DFT results

a fit to the RPA's screening (on r2SCAN's bands) predicts that wurtzite-stannite Cu₂CdSiSe₄ has an inverse range of the dielectric screening of 1.23 Å⁻¹.

HSE06 gives Ga₃AlP₄ in P4̄3m a magnetization M of 0.00 μB/atom.

r2SCAN+rVV10 predicts that Cd2SeS in P3m1 has a B0 of 58 GPa.

G₀W₀@r2SCAN gives ZrGeTe in P4/nmm (start: r²SCAN) a τe at 2 eV (G₀W₀) of 12.5 fs, an electron IMFP at 2 eV (G0W0) of 4.6 nm, an inelastic lifetime τ of 2 eV holes in the G0W0 approximation of 12.9 fs, a hole IMFP at 2 eV (G0W0) of 5.8 nm and an electron IMFP at 5 eV (G0W0) of 1.0 nm.

DD-RSH-CAM with spin-orbit coupling gives ZnIn2SnP4 in I-42m a calculated DD-RSH-CAM Eg(min. direct) − Eg(fundamental) of 0.00 eV.

r2SCAN gives a (105)-oriented HfTi₂N₃ surface in Immm a surface energy of 1.86 J/m^2.

HSE06, on the structure from r2SCANh, of the electrons alone, at long wavelengths predicts that Ca₃In₂O₆ in Pmc2₁ has a HSE06 refractive index of 1.922 and a birefringence at the HSE06 level of 0.050.

phonons alone in r2SCAN, at 300 K predicts that CaAg6Al6 in Immm has an electron mean free path λ at 300 K (r2SCAN, with any SOC correction) of 14.4 nm and a phonon contribution to the electrical resistivity at 300 K of 14.03 uOhm cm.

r2SCAN gives InSiS₃ in P3̄1m a density of 3.46 g/cc, an energy relative to competing phases of 12 meV atom⁻¹ and an E_coh per atom of 3.90 eV/atom.

r2SCAN gives Cd₂Zn₂TeSe₃ in C2 a density of 5.53 g/cc, an energy relative to competing phases of 27 meV atom⁻¹ and an E_coh per atom of 2.60 eV/atom.

PBEsol+DMFT at 600 K with no U on the anions gives Sr₁₀Fe₁₀O₂₉ in Pmmm a visible light transmittance of a 10 nm metal film (DMFT) of 56 %, a ratio of DMFT to DFT optical spectral weight up to 0.5 eV of 21 %, a solar absorptivity of the planar metal surface from dynamical mean-field theory of 69 %, a DMFT-calculated linear absorption coefficient for 633 nm light of 21.9 per μm, a DMFT-calculated reflectivity R at λ = 633 nm of 24 % and a paramagnetic band gap in the DMFT optical calculation of 0.0 eV.

r2SCAN predicts that the (100) surface of SrYScTe4 in Pnma has a surface energy of 0.37 J/m^2.